At the PET-OMat-S (machine-learned potential) level, As substituting for Ge (site 3 of 3) in a sheet of GeP (1 in 18) shows an energy of substitution of 0.68 eV.
According to PET-OMat-S (machine-learned potential), ordered Cd$_{0.5}$Hg$_{0.5}$S in No. 160 has an average volume per atom of 26.5 Å³ per atom.
According to r²SCAN+D4, In6TeSe2S3 in Cm has a CBM effective mass of 0.15 mₑ.
According to r2SCAN, rhombohedral AlLaO$_3$ in No. 167 has a ΔE$_f$ of -3.69 eV/atom. As measured, it has a formation enthalpy of -1801.6 kJ/mol (perovskite, 298 K).
According to PBEsol, a (0 0 1)-oriented surface of Ti$_2$CN in No. 59 (12.0 Å thick) has an average nearest-neighbor distance ⟨d$_{NN}$⟩ of 2.075 Å, an extent of the slab's atomic coordinates along the surface normal of 10.52 Å and a smallest interatomic separation of 1.998 Å.
According to PBEsol, a Te substitutional on Sb in Ga$_3$PAsSb in No. 156 (1 of 4 replaced) has an energy of substitution of 0.19 eV.
At the HSE06 level, a 2D sheet of ScAuSSe in No. 156 (thickness of 3 layers) (remark: doubtful: the run may have ended in a false, metastable or unconverged electronic or spin state) shows a computed electronic band gap of 0.21 eV.
At the HSE06@PBE level, a 2D sheet of PbBr$_2$ in No. 62 (1 monolayer) shows a conduction band minimum below the vacuum level of 3.97 eV.
According to MACE-MPA-0 (machine-learned potential), CuCdGeO$_4$ in No. 26 has a ΔE$_f$ of -1.24 eV/atom.
At the LDA level, AlB3N4 in Pm shows a computed largest gap near E$_F$ of 2.599 eV and a computed ε(lowest unoccupied) − ε(highest occupied) of 2.599 eV.
According to PBEsol, a (0001)-oriented surface of 4H-Ag (11.7 Å thick) has a work function φ of 4.60 eV. Experimentally, Ag (Fm-3m) has a work function of 4.26 eV (flagged relatively uncertain, photoemission).
At the HSE06 level, a neutral N monovacancy (site 1 of 2) in beta-Si$_3$N$_4$ (periodic cell with 28 atoms) shows a computed ε(lowest unoccupied) − ε(highest occupied) of 0.000 eV and a highest spin magnetic moment among all atomic sites of 0.110 μB.
At the vdW-DF level, Ga$_2$Cr$_3$Nb$_3$ in No. 155 (remark: doubtful) shows an electronic DOS in a window of about ±0.4 eV centered on the Fermi energy of 1.048 states/eV per atom.
At the rev-vdW-DF2 level, Ge$_2$NI in No. 31 shows a ΔE$_f$ of 0.09 eV/atom.
According to PBEsol, a (0 0 1)-oriented surface of rutile GeO$_2$ in No. 136 (4.3 Å thick) (remark: doubtful) has an average nearest-neighbor distance ⟨d$_{NN}$⟩ of 1.781 Å and a smallest interatomic separation of 1.761 Å.
At the PBE level, a Sn substitutional on Sb in ordered Ga$_{0.5}$Al$_{0.5}$As$_{0.5}$Sb$_{0.5}$ in No. 25 (-3% biaxial strain in the (001) plane ({001} in the parent tetragonal cell), 1/8 doping) shows a computed ε(lowest unoccupied) − ε(highest occupied) of 0.000 eV.
According to PW91, a neutral Zr monovacancy (site 2 of 2) in NbZr$_3$O$_8$ in No. 25 (24-atom supercell, referenced to the pure elements) (remark: doubtful: it includes the strain energy of another functional's geometry) has a defect formation energy of 9.01 eV.
At the LDA level, a (0001)-cut slab of Rh$_3$Si$_2$ (roughly 10 Å in thickness, outermost Rh sites occupied by Ni) shows a computed electronic band gap of 0.00 eV.
According to PBEsol, a P substitutional on C (site 3 of 4) in ordered Sn$_{0.25}$Ge$_{1.75}$C in No. 156 (25% P doping) has an electronic DOS in a window of about ±0.4 eV centered on the Fermi energy of 0.276 states/eV per atom.
At the revTPSS level, a (11$\bar{2}$0)-oriented surface of ordered AlP$_{0.25}$As$_{0.5}$Sb$_{0.25}$ in No. 160 (4.1 Å thick) shows an IP of 5.65 eV.
According to PBEsol, ordered Hf$_{0.9}$Zr$_{0.1}$ in No. 187 has a unit-cell parameter a of 3.167 Å and a length of lattice vector c of 25.07 Å.
At the PBEsol level, ordered Ge$_{0.5}$Si$_2$Sn$_{0.5}$C$_2$ in No. 8 shows an electronic DOS in a window of about ±0.4 eV centered on the Fermi energy of 0.136 states/eV per atom.
At the PBE level, a (1 0 0)-oriented surface of Pd$_2$LaSb$_2$ in No. 129 (9.4 Å thick) shows an average nearest-neighbor distance ⟨d$_{NN}$⟩ of 2.751 Å, an extent of the slab's atomic coordinates along the surface normal of 7.699 Å and a smallest interatomic separation of 2.607 Å.
At the HSE06 level, a neutral C monovacancy (site 2 of 3) in 6H-SiC (periodic cell with 48 atoms) shows a computed largest gap near E$_F$ of 1.042 eV and a computed ε(lowest unoccupied) − ε(highest occupied) of 0.149 eV. In experiments on undoped SiC (6H, P63mc), the band gap is 3.02 eV.